Simulation summary

[HSE06 on r2SCAN geometries] amorphous InGaZnO4, O atom (bonded to 2 In, 1 Ga and 1 Zn; 3.69 Å from the defect) at an O vacancy (charge 0; the missing O was bonded to 2 In and 1 Ga; nearest metals In at 1.4 Å, Ga at 1.7 Å, In at 2.2 Å, Ga at 3.7 Å and Ga at 3.7 Å) (remark: such values missed their lab check; a learned potential made the glass): quadrupole coupling C_Q of ¹⁷O = 2.96 MHz
[LAK on r2SCAN geometries] amorphous InGaZnO_x (In/Ga/Zn molar ratio 2/1/2), O atom (bonded to 1 In and 3 Zn; 2.45 Å from the defect) at an O vacancy (charge +2; the missing O was bonded to 1 Ga and 3 Zn; nearest metals Ga at 2.1 Å, Zn at 2.2 Å, Zn at 2.3 Å, Zn at 2.7 Å and Zn at 3.2 Å) (remark: such values missed their lab check; a learned potential made the glass; includes a lasting rearrangement of the glass): quadrupole coupling C_Q of ¹⁷O = -1.69 MHz